{"formula": "F at the coincidence interface of Cu(111) with C-terminated 3C-SiC(-1-1-1)", "case": "one solute atom per 0.72 nm², matched at 13:9 surface cells, rotated by 13.9°, SiC strained by -1.4% and -1.4%", "xc": "r2SCAN", "remark": "this method missed its lab check; an idealized interface, with no sites tried inside the SiC; includes a transfer of charge that parted faces wouldn't have", "Rice-Wang change in the work of separation per solute atom (negative if embrittling) (solute on the SiC fracture surface) [eV]": -1.88, "change in the work of separation per area (solute on the SiC fracture surface) [J/m²]": -0.42}
{"formula": "Ti_Ni at the (111) twin boundary of MnP-type NiSi", "case": "one impurity atom per 1.14 nm²", "xc": "r2SCAN", "remark": "not checked against measurements; may depend strongly on the coverage; the cut leaves faces that lie above the crystal's plain ones", "Rice-Wang change in the work of separation per solute atom (negative if embrittling) (solute at its most stable site on either fracture surface) [eV]": -0.32, "change in the work of separation per area (solute at its most stable site on either fracture surface) [J/m²]": -0.04, "free-surface segregation energy from a substitutional site in bulk NiSi (negative if bound) (solute at its most stable site on either fracture surface) [eV]": -1.83}
{"formula": "substitutional Si replacing Hf at the monoclinic HfO2 (-111) twin boundary", "case": "in charge state 0, with 1.32 nm² of boundary area per solute atom", "xc": "DD-PBE0", "remark": "not checked against measurements", "Rice-Wang change in the work of separation per solute atom (negative if embrittling) (solute at its most stable site on either fracture surface) [eV]": 0.08}
{"formula": "Mn_Si at the coincidence-site-lattice interface between Si-terminated CoSi2(111) and N-terminated wurtzite AlN(000-1)", "case": "1.10 nm² of interface per solute atom, surface cell ratio 9:13, relative rotation 13.9°, residual AlN strain 0.7% / 0.7%", "xc": "PBEsol", "remark": "the same calculation in r2SCAN missed its lab check; an idealized interface, with no sites tried inside the AlN; the conductor would break within itself first", "Rice-Wang change in the work of separation per solute atom (negative if embrittling) (solute on the CoSi2 fracture surface) [eV]": -0.37}